Simulation summary

At the DFT (r2SCAN) level, orthorhombic FeRu$_5$Al$_6$ (Immm) shows a C$_{11}$ of 375 GPa, a C$_{12}$ of 120 GPa, a C$_{13}$ of 109 GPa, a C$_{22}$ of 318 GPa, a C$_{23}$ of 147 GPa and a C$_{33}$ of 367 GPa.
According to DFT (r2SCAN), tetragonal Sc$_2$Ru$_5$SiB$_2$ (P4/mbm) has a C$_{11}$ of 384 GPa, a C$_{12}$ of 188 GPa, a C$_{13}$ of 150 GPa, a C$_{33}$ of 421 GPa, a C$_{44}$ of 110 GPa and a C$_{66}$ of 119 GPa.